Computed values

At the r²SCAN level, PdNi$_3$ZrHf$_2$As$_4$ (#6) shows a NN Ni–As separation of 2.34 Å, a NN Pd–As separation of 2.50 Å, a NN Zr–As separation of 2.61 Å and a NN Hf–As separation of 2.72 Å.

According to r²SCAN, Ti3Nb (Amm2) has a Ti–Ti nearest-neighbor distance of 2.78 Å and a NN Ti–Nb separation of 2.80 Å.

At the r²SCAN level, SrAg2F8 (I-4) shows a NN Ag–F separation of 1.90 Å and a NN Sr–F separation of 2.44 Å.

At the r2SCAN+rVV10 level, PtTa$_2$Se$_6$ (#12) shows a NN Pt–Se separation of 2.45 Å and a NN Ta–Se separation of 2.60 Å.

At the r²SCAN level, RuMgLa$_4$ (#216) shows a NN La–Ru separation of 2.85 Å, a Mg–Mg nearest-neighbor distance of 3.14 Å and a NN La–Mg separation of 3.50 Å.

At the r²SCAN level, Cu$_2$TmDyO$_4$ (#164) shows a NN Cu–O separation of 1.81 Å, a NN Tm–O separation of 2.25 Å and a NN Dy–O separation of 2.27 Å.

According to r²SCAN, VFe4Pt5 (P4/mmm) has a NN Fe–Pt separation of 2.68 Å and a NN V–Pt separation of 2.68 Å.

At the r²SCAN level, Al$_2$ZnNi$_4$Y (#166) shows a NN Ni–Zn separation of 2.32 Å, a NN Ni–Al separation of 2.39 Å and a NN Y–Ni separation of 2.90 Å.

At the r2SCAN+rVV10 level, C$_{10}$H$_{18}$O$_4$Sn$_2$ (#2) shows a NN H–C separation of 1.09 Å, a NN C–O separation of 1.25 Å and a NN Sn–C separation of 2.12 Å.

According to r²SCAN, Fe$_3$Ti$_2$Si$_4$ (#64) has a NN Fe–Si separation of 2.24 Å and a NN Ti–Si separation of 2.62 Å.

According to r2SCAN+rVV10, C$_6$H$_{16}$O$_4$SSn (#2) has a NN H–C separation of 1.09 Å, a NN C–O separation of 1.43 Å, a NN O–S separation of 1.45 Å and a NN Sn–C separation of 2.11 Å.

According to r2SCAN+rVV10, Nb$_4$CsBr$_{11}$ (#51) has a NN Nb–Br separation of 2.55 Å and a NN Cs–Br separation of 3.66 Å.

At the r²SCAN level, Al$_3$Sr$_4$Si (#25) shows an Al–Al nearest-neighbor distance of 2.62 Å, a NN Al–Si separation of 2.63 Å and a NN Sr–Al separation of 3.37 Å.

According to r2SCAN+U+rVV10, ordered Cs$_{0.5}$Li$_{0.5}$FeCl$_4$ (#12) has a NN Fe–Cl separation of 2.19 Å, a NN Li–Cl separation of 2.49 Å and a NN Cs–Cl separation of 3.45 Å.

At the r²SCAN level, In$_2$Rh$_6$N (#225) shows a NN Rh–N separation of 2.03 Å and a NN Rh–In separation of 2.83 Å.

At the r2SCAN+rVV10 level, Sr$_6$SbS$_4$ (#63) shows a NN Sr–S separation of 2.94 Å and a NN Sr–Sb separation of 3.28 Å.

According to r2SCAN+rVV10, ScAuLa$_2$Te$_5$ (#36) has a NN Au–Te separation of 2.69 Å, a NN Sc–Te separation of 2.85 Å and a NN La–Te separation of 3.22 Å.

At the r²SCAN level, Sn$_2$FeY$_6$ (#189) shows a NN Y–Fe separation of 2.93 Å and a NN Y–Sn separation of 3.18 Å.

According to r2SCAN+rVV10, TlRbCsSb (#44) has a NN Tl–Sb separation of 2.99 Å and a NN Cs–Rb separation of 3.79 Å.

At the r2SCAN+rVV10 level, Ga$_2$Ba$_3$Sb$_4$ (#12) shows a NN Ga–Sb separation of 2.71 Å and a NN Ba–Sb separation of 3.45 Å.

According to r²SCAN, GaMgLa$_2$ (#123) has a NN La–Ga separation of 3.34 Å and a NN La–Mg separation of 3.34 Å.

At the r²SCAN level, Sn$_3$AgSr$_4$ (#25) shows a NN Ag–Sn separation of 2.81 Å, a Sn–Sn nearest-neighbor distance of 2.97 Å, a NN Sr–Ag separation of 3.41 Å and a NN Sr–Sn separation of 3.44 Å.

At the r2SCAN+rVV10 level, C$_{12}$H$_{10}$N$_{10}$Zn (#2) shows a NN C–H separation of 1.07 Å, a N–N nearest-neighbor distance of 1.15 Å, a NN C–N separation of 1.32 Å, a C–C nearest-neighbor distance of 1.36 Å and a NN Zn–N separation of 1.95 Å.

At the r2SCAN+U level, Sn$_3$MnBa$_4$O$_{12}$ (#229) shows a NN Mn–O separation of 1.97 Å, a NN Sn–O separation of 2.04 Å and a NN Ba–O separation of 2.88 Å.

According to r²SCAN, CoNi2Ir (I-4m2) has a NN Co–Ir separation of 2.53 Å, a NN Co–Ni separation of 2.53 Å and a Ni–Ni nearest-neighbor distance of 2.53 Å.

At the r²SCAN level, IrMoTa$_2$ (#225) shows a NN Ta–Ir separation of 2.76 Å and a NN Ta–Mo separation of 2.76 Å.

At the r2SCAN+U level, CaFe2O(BO3)2 (R32) shows a NN B–O separation of 1.37 Å, a NN Fe–O separation of 1.78 Å and a NN Ca–O separation of 2.38 Å.

At the r2SCAN+U level, WLaRa$_2$O$_6$ (#166) shows a NN W–O separation of 1.99 Å, a NN La–O separation of 2.38 Å and a NN Ra–O separation of 3.07 Å.

According to r²SCAN, PdNa$_2$P (#63) has a NN Pd–P separation of 2.32 Å and a NN Na–P separation of 2.92 Å.

At the r²SCAN level, RhScP (#62) shows a NN Rh–P separation of 2.40 Å and a NN Sc–P separation of 2.70 Å.

According to r²SCAN, AlTiZr (#194) has a NN Ti–Al separation of 2.70 Å and a Zr–Zr nearest-neighbor distance of 2.93 Å.

At the r2SCAN+U level, RaCoTeO6 (C2) shows a NN Co–O separation of 1.85 Å, a NN Te–O separation of 1.93 Å and a NN Ra–O separation of 2.75 Å.